{"formula": "ordered CdTe0.25S0.75", "sg": "R3m", "case": "(11-20)-oriented surface", "xc": "r2SCAN+rVV10", "surface formation energy [J/m²]": 0.44}
{"formula": "Re3Zr4", "sg": "P6/mmm", "case": "(0001)-oriented surface", "xc": "r²SCAN", "surface formation energy [J/m²]": 2.00}
{"formula": "β-zirconium diantimonide", "case": "(001)-oriented surface", "xc": "r²SCAN", "surface formation energy [J/m²]": 0.90}
{"formula": "Cu8Mg4Ge4Te15Cl", "sg": "Cm", "case": "(101) surface", "xc": "r²SCAN", "surface formation energy [J/m²]": 0.33}
{"formula": "Al2Pd13", "sg": "C2/m", "case": "(001)-oriented surface", "xc": "r²SCAN", "surface formation energy [J/m²]": 1.39}
{"formula": "Ag16Cu8RuO4(PO4)7", "sg": "P1", "case": "(011) surface", "xc": "r²SCAN", "surface formation energy [J/m²]": 0.47}
{"formula": "ordered Hf0.75Zr2.25O", "sg": "R32", "case": "(10-10)-oriented surface", "xc": "r²SCAN", "surface formation energy [J/m²]": 1.98}
{"formula": "SnCs2Te4", "sg": "Pnma", "case": "(101)-oriented surface", "xc": "r2SCAN+rVV10", "surface formation energy [J/m²]": 0.24}
{"formula": "In3CuZr5", "sg": "P-62m", "case": "(0001)-oriented surface", "xc": "PBEsol", "surface formation energy [J/m²]": 1.72}
{"formula": "Fe4GdB", "sg": "P6/mmm", "case": "(11-23)-oriented surface", "xc": "r²SCAN", "surface formation energy [J/m²]": 2.29}
{"formula": "CdCu2SiSe4", "sg": "Pmn2_1", "case": "(120)-oriented surface", "xc": "r²SCAN", "surface formation energy [J/m²]": 0.23}
{"formula": "Ag17Pt9Ge", "sg": "R3m", "case": "(10-17)-oriented surface", "xc": "r²SCAN", "surface formation energy [J/m²]": 1.22}
{"formula": "Cu11Sb3", "sg": "Amm2", "case": "(140)-oriented surface", "xc": "r²SCAN", "surface formation energy [J/m²]": 0.72}
{"formula": "VMg5O6", "sg": "C2/m", "case": "(10-1)-oriented surface", "xc": "r2SCAN+U", "surface formation energy [J/m²]": 1.14}
{"formula": "neodymium orthoantimonate", "sg": "P2_1/c", "case": "(100)-oriented surface", "xc": "r²SCAN", "surface formation energy [J/m²]": 1.07}
{"formula": "Ni2CuIn", "sg": "I4/mmm", "case": "(100) surface, no spin", "xc": "r²SCAN", "surface formation energy [J/m²]": 1.67}
{"formula": "In2BiTe3", "sg": "Immm", "case": "(105)-oriented surface", "xc": "r2SCAN+rVV10", "surface formation energy [J/m²]": 0.38}
{"formula": "CaAl(HAsO4)(AsO4)·2H2O", "sg": "P2_1", "case": "(001)-oriented surface", "xc": "r2SCAN+rVV10", "surface formation energy [J/m²]": 0.60}
{"formula": "Ni7Zr2", "sg": "C2/m", "case": "(021)-oriented surface, no spin", "xc": "r²SCAN", "surface formation energy [J/m²]": 2.46}
{"formula": "copper magnesium tin selenide", "sg": "I-4", "case": "(211)-oriented surface", "xc": "r2SCAN+rVV10", "surface formation energy [J/m²]": 0.61}
{"formula": "CdAg2SiTe2Se2", "sg": "C2", "case": "(310)-oriented surface", "xc": "r2SCAN+rVV10", "surface formation energy [J/m²]": 0.41}
{"formula": "AlFeSc", "sg": "Amm2", "case": "(111)-oriented surface", "xc": "r²SCAN", "surface formation energy [J/m²]": 1.82}
{"formula": "Fe3Hf2Si", "sg": "P6_3/mmc", "case": "(11-23)-oriented surface", "xc": "r²SCAN", "surface formation energy [J/m²]": 2.66}
{"formula": "V3Te", "sg": "Pm-3n", "case": "(221) surface", "xc": "r²SCAN", "surface formation energy [J/m²]": 1.92}
{"formula": "MnLi2Br6", "sg": "R-3", "case": "(0001)-oriented surface", "xc": "r2SCAN+rVV10", "surface formation energy [J/m²]": 0.11}
{"formula": "SnInSrH", "sg": "P3m1", "case": "(01-11)-oriented surface", "xc": "r2SCAN+rVV10", "remark": "may be polar", "surface formation energy [J/m²]": 0.79}
{"formula": "Sn2Zn2Eu", "sg": "P4/nmm", "case": "(112)-oriented surface", "xc": "r2SCAN+rVV10", "surface formation energy [J/m²]": 0.79}
{"formula": "TaSi", "sg": "Immm", "case": "(121)-oriented surface", "xc": "r²SCAN", "surface formation energy [J/m²]": 2.29}
{"formula": "CuHgSe2", "sg": "I-42d", "case": "(114) surface", "xc": "r2SCAN+rVV10", "surface formation energy [J/m²]": 0.48}
{"formula": "Zr5Ge3", "sg": "P6_3/mcm", "case": "(0001)-oriented surface, another cut", "xc": "r²SCAN", "surface formation energy [J/m²]": 1.78}
{"formula": "IrTi11B24", "sg": "R-3m", "case": "(01-11)-oriented surface", "xc": "r²SCAN", "surface formation energy [J/m²]": 2.87}
{"formula": "CdSc2O", "sg": "R-3m", "case": "(10-14)-oriented surface", "xc": "r²SCAN", "surface formation energy [J/m²]": 1.04}